Within r²SCAN, Cr diffusion via vacancies in cubic RuSi (Pm-3m) (on the Si sublattice, in a pair with one Si vacancy) is found to have a Bader charge of Cr (in the lowest state) of 0.95 e, a magnetic moment of Cr (in the lowest state) of 2.43 μB, a relaxation volume (in the lowest state) of -4.9 Å³, a shortest Cr-Ru distance (in the lowest state) of 2.55 Å and a shortest Cr-Si distance (in the lowest state) of 2.86 Å. the α-PbO2-type polymorph of TiO2 with 2 substitutional In (Ti site) and 1 O vacancy per 16 TiO2 units (most stable arrangement identified, cell fully relaxed at 0 GPa) was studied in PBEsol (remark: the same calculation in r2SCAN+rVV10 missed its lab check; the rutile cell can't hold a distortion that may lower it; these methods wrongly put other TiO2 phases below rutile; the α-PbO2-type cell's phonons weren't tested), where its energy relative to the rutile phase equals 0.9 meV per formula unit. Within r²SCAN+rVV10, the ligand transfer F* + SiHCl(CH3)2 → Cl* + SiHF(CH3)2, which hands Cl to the added Zn atom (originally bonded to 5 F) on ZnF2(110) with one added ZnF2 unit (1.65 nm² cell) (remark: the product has a lower form) is found to have a zero-point correction to the reaction energy (from the separated reactants to the separated products) of 0.00 eV. Within r²SCAN on HSE06 geometries, substitutional Zn on the Al site adjacent to substitutional Ca on the Al site in corundum (Al2O3) (charge -1, spin 1/2, about C1 symmetry, nucleus: Al with 6 O at 1.85 to 1.96 Å, 1.91 Å from the atom with the most spin) is found to have a quadrupole coupling eQVzz/h of ²⁷Al of 3.15 MHz and a net spin on the atom (in its Voronoi cell) of 0.001 electrons.